Computed values

SrLa2Fe2O7 [I4mm] by r2SCAN+U → formation energy -2.86 eV/atom
Cr2Pd9Pt [P4/mmm] by r2SCAN → formation energy -0.11 eV/atom
tetragonal Sc5Zr4 [I4/mmm, no. 139] by r2SCAN → formation energy 0.07 eV/atom
Co2NiAl3 [P4/mmm] by r2SCAN → formation energy -0.58 eV/atom
orthorhombic La3Ag2Sn [Cmmm, no. 65] by r2SCAN → formation energy -0.46 eV/atom
cubic Tb3Co4Ge13 [Pm-3n, no. 223] by r2SCAN → formation energy -0.33 eV/atom
Ca2GaBr [P21/m] by r2SCAN+rVV10 → formation energy -1.17 eV/atom
rhombohedral TlCe(SO4)2 [R-3m, no. 166] by r2SCAN+U → formation energy -2.16 eV/atom